Simulation summary

| compound | space group | system | functional | result |
|---|---|---|---|---|
| Hf2SSe3 | - | two-dimensional crystal, +1.5% equibiaxial in-plane strain | CHGNet 0.3.0 (machine-learned potential) | E(ε) − E(0) 1.723 meV/atom; average in-plane stress σ2D (+ tensile, − compressive) 0.468 N/m |
| GaS | - | sheet, -3% biaxial strain in its plane | GGA-PBEsol | E(ε) − E(0) 18.14 meV/atom; average in-plane stress σ2D (+ tensile, − compressive) -3.777 N/m |
| Cu3TaSe3S | R3m, rhombohedral | (11-20) biaxial strain, ε∥ = +1.5%, ε⊥ = 0 | PET-OMAD-S (machine-learned potential) | E(ε) − E(0) 2.661 meV/atom; average in-plane stress (tensile positive) 1.272 GPa |
| InGaAl2AsP2Sb | Pm, monoclinic | shear strain of +1.5% between the [001] and [010] directions | WC | E(ε) − E(0) 0.480 meV/atom; τ 0.416 GPa |
| high quartz (SiO2) | - | (0001) biaxial strain, ε∥ = +3%, ε⊥ = 0 | non-SCC DFTB (tight binding) | E(ε) − E(0) 21.68 meV/atom; average in-plane stress (tensile positive) 8.529 GPa |
| omega-phase Ti | - | under biaxial strain of +3% in the (10-10) plane | PET-OMAD-S (machine-learned potential) | E(ε) − E(0) 17.01 meV/atom; average in-plane stress (tensile positive) 5.434 GPa |
| MgZn4O5 | C2/m | -1.5% biaxial strain in the (001) plane | rigid-ion Morse (force field) | E(ε) − E(0) 4.983 meV/atom; average in-plane stress (tensile positive) -5.989 GPa |
| YSc2In3N6 | Cm | -1.2% biaxial strain in the (001) plane | MACE-MPA-0 (machine-learned potential) | E(ε) − E(0) 3.136 meV/atom; average in-plane stress (tensile positive) -3.356 GPa |
| Bi2Te3 | R-3m, rhombohedral | (0001) biaxial strain, ε∥ = +1.6%, ε⊥ = 0 | PET-OMAD-S+D3(BJ) (machine-learned potential) | E(ε) − E(0) 4.062 meV/atom; average in-plane stress (tensile positive) 1.252 GPa |
| ZrSi2O6 | C222, orthorhombic | under biaxial strain of -1.2% in the (001) plane | rigid-ion Morse (force field) | E(ε) − E(0) 1.377 meV/atom; average in-plane stress (tensile positive) -1.033 GPa |
| H2O | P4_2nm, tetragonal | under uniaxial strain of +3.6% in the [001] direction | DFT-LDA | E(ε) − E(0) 0.733 meV/atom; uniaxial normal stress (compression negative) 1.301 GPa |
| KNbH3 | Pm-3m | +2% biaxial strain in the (111) plane | PET-OMAD-S (machine-learned potential) | E(ε) − E(0) 1.908 meV/atom; average in-plane stress (tensile positive) 1.567 GPa |
| MgTiGeO5 | Amm2, orthorhombic | under biaxial strain of +1.2% in the (010) plane | SevenNet-l3i5 (machine-learned potential) | E(ε) − E(0) 2.078 meV/atom; average in-plane stress (tensile positive) 2.364 GPa |
| wurtzite AlN | P6_3mc, hexagonal | under uniaxial strain of -1.5% in the [11-20] direction | rev-vdW-DF2 | E(ε) − E(0) 2.481 meV/atom; uniaxial normal stress (compression negative) -5.095 GPa |
| ZrCl4 | P2/c, monoclinic | under uniaxial strain of -4.5% in the [010] direction | PBE+D3(BJ) | E(ε) − E(0) 3.485 meV/atom; uniaxial normal stress (compression negative) -0.885 GPa |
| CrMoN2 | P3m1, trigonal | (0001) biaxial strain, ε∥ = -1.5%, ε⊥ = 0 | PET-OMat-S (machine-learned potential) | E(ε) − E(0) 9.273 meV/atom; average in-plane stress (tensile positive) -11.40 GPa |
| GaAl5Sb6 | Pm, monoclinic | shear strain of +3.38% between the [010] and [100] directions | GGA-PBEsol | E(ε) − E(0) 3.283 meV/atom; τ 1.065 GPa |
| AlBNAs | R3m, rhombohedral | under biaxial strain of -0.75% in the (10-10) plane | GGA-PBEsol | E(ε) − E(0) 1.673 meV/atom; average in-plane stress (tensile positive) -2.815 GPa |
| In3GaSe4 | - | two-dimensional crystal, +1% equibiaxial in-plane strain | PET-OMat-S (machine-learned potential) | E(ε) − E(0) 1.439 meV/atom; average in-plane stress σ2D (+ tensile, − compressive) 0.643 N/m |
| Ba2HfPbO6 | P4/mmm | +1% biaxial strain in the (001) plane | GGA-PBE | E(ε) − E(0) 2.671 meV/atom; average in-plane stress (tensile positive) 2.677 GPa |
| Fe4Co3Ni | Im-3m, cubic | under uniaxial strain of -1% in the [111] direction | PET-OMat-S (machine-learned potential) | E(ε) − E(0) 1.047 meV/atom; uniaxial normal stress (compression negative) -2.980 GPa |
| FeMoSi2 | P2_1, monoclinic | under biaxial strain of +1% in the (001) plane | MACE-MPA-0 (machine-learned potential) | E(ε) − E(0) 2.293 meV/atom; average in-plane stress (tensile positive) 2.793 GPa |
| GeSn5N8 | Pm | +1.5% shear strain between [001] and [010] | PBE+D3(BJ) | E(ε) − E(0) -2.092 meV/atom; τ 0.418 GPa |
| Zr2SeTe3 | P3m1, trigonal | (0001) biaxial strain, ε∥ = +1%, ε⊥ = 0 | DFT-LDA | E(ε) − E(0) 2.308 meV/atom; average in-plane stress (tensile positive) 1.299 GPa |
| VCuO4 | Imma | +2% uniaxial strain along [001] | r²SCAN | E(ε) − E(0) 0.465 meV/atom; uniaxial normal stress (compression negative) 1.134 GPa |
| Ga5PAs4 | R3m, rhombohedral | under biaxial strain of +0.5% in the (0001) plane | GFN1-xTB (tight binding) | E(ε) − E(0) 0.437 meV/atom; average in-plane stress (tensile positive) 0.600 GPa |
| MgO | Fm-3m | +0.8% biaxial strain in the (111) plane | GGA-PBE | E(ε) − E(0) 1.282 meV/atom; average in-plane stress (tensile positive) 2.949 GPa |
| Sr4Bi3 | I-43d | +1.2% uniaxial strain along [111] | PET-MAD-S 1.6 (machine-learned potential) | E(ε) − E(0) 0.426 meV/atom; uniaxial normal stress (compression negative) 0.323 GPa |
| WMo | Cmmm | +1.5% uniaxial strain along [001] | EAM (force field) | E(ε) − E(0) 4.013 meV/atom; uniaxial normal stress (compression negative) 5.425 GPa |
| PbSbAsO6 | P312, trigonal | under biaxial strain of -2.4% in the (0001) plane | PET-OMAD-S (machine-learned potential) | E(ε) − E(0) 14.57 meV/atom; average in-plane stress (tensile positive) -7.120 GPa |
| InGa3P3As | Cm, monoclinic | under biaxial strain of -3% in the (001) plane | GFN1-xTB (tight binding) | E(ε) − E(0) 15.77 meV/atom; average in-plane stress (tensile positive) -3.697 GPa |
| NbAs | I41md | +2.4% biaxial strain in the (001) plane | r²SCAN | E(ε) − E(0) 18.38 meV/atom; average in-plane stress (tensile positive) 7.056 GPa |